Pt5Pd3P in Cmcm was studied in DFT (PBEsol), where its ΔE_f equals -0.22 eV atom⁻¹. Within hybrid DFT (HSE06), SrLiSb in Pnma is found to have a calculated smallest direct band-gap energy E_g,dir of 1.20 eV.